DFT results

| crystal | symmetry | method | shear modulus (Hill average) [GPa] | Young's modulus (Hill average) [GPa] | elastic constant C11 [GPa] | elastic constant C12 [GPa] | elastic constant C13 [GPa] | elastic constant C33 [GPa] |
|---|---|---|---|---|---|---|---|---|
| AlGaP2 | P3m1 | GFN1-xTB (tight binding) | 37.55 | 95.24 | 123.3 | 47.00 | 32.56 | 145.2 |